Computed values

compound  case  method  remark  result
borosilicate glass with four B to 15 Si (modelled as Si30B8O72)  reaction Si-O + H2O → Si-OH + H-O of one molecule with one Si-O bond, at one 1.63 Å bond picked as typical, with the attacked Si bonded to 4 O, and the leaving O to 2 Si at an angle of 124° to the bond  transition-state theory on r2SCAN+rVV10  not checked against measurements; the glass is a bond-switching model; may be several orders of magnitude too high; a higher saddle may lie on the way; no tunnelling or back reaction  log10 of the reaction rate constant k in s⁻¹ at 25 °C, starting from the molecular precursor state beside the bond -18.7; reaction rate per bond at 25 °C in equilibrium with a gas reservoir at 1 bar (log10 of the value in s⁻¹) -18.7
a-InGaZnO (In:Ga:Zn = 2:1:1)  In atom (bonded to 5 O at 2.08 to 2.18 Å), defect-free, melt-quenched sample 3  HSE06 on r2SCAN geometries  such values missed their lab check, which had only other elements; a learned potential made the glass  indium-115 quadrupolar coupling C_Q -154 MHz
H2 adsorbed on Ir(111) precovered with 1.2 (EtCp) per nm²  1.61 nm² cell  RPBE//rev-vdW-DF2  the same calculation in rev-vdW-DF2 missed its lab check on clean surfaces  binding energy to the surface (negative if bound) 0.01 eV
gallium(III) phosphide  interstitial arsenic atom  r2SCAN meta-GGA  the guest may have taken a host atom's site  nearest-neighbor As-P distance (charge state +2) 2.44 Å; nearest-neighbor As-P distance (charge state +1) 2.41 Å